Computed values

AcSiSe3 (P2_1/c) by r2SCAN, of the electrons alone, at long wavelengths → optical birefringence 0.029, refractive index 2.519
LiGaO2 (Pna21) by r2SCAN, of the electrons alone, at long wavelengths → optical birefringence 0.032, refractive index 1.763; vs observed: refractive index = 1.7852 (single crystal, at 470 nm, greatest principal value)
Cu2MnSiS4 (I-4) by HSE06, on the structure from r2SCAN, of the electrons alone, at long wavelengths → optical birefringence 0.003, refractive index 2.453
BaTa2O6 (P-31m) by r2SCANh, of the electrons alone, at long wavelengths → optical birefringence 0.222, refractive index 1.887